[HSE06] an adatom of Au on free-standing monolayer 1T-PtSe2 (remark: depends on the cell's size; such values missed their lab check): transition level ε(0/-1) measured from the VBM = 1.58 eV, transition level ε(0/-1) measured down from the CBM = 0.40 eV, CTL (0/-1) w.r.t. vacuum = -4.55 eV
[r2SCAN+rVV10] polar orthorhombic (Pca21) Hf0.5Zr0.5O2 with Ta on 3.12% of the cation sites and N on 1.56% of the anion sites, stress-free, one quasi-random Zr16Hf15TaO63N cell, single domain, axis 1 the long one and 3 along the polarization as counted from fluorite: clamped-ion contribution to the piezoelectric constant e33 = 0.64 C m⁻², internal-strain contribution to the piezoelectric constant e33 = -2.12 C m⁻², elastic stiffness coefficient C33, clamped-ion contribution = 442 GPa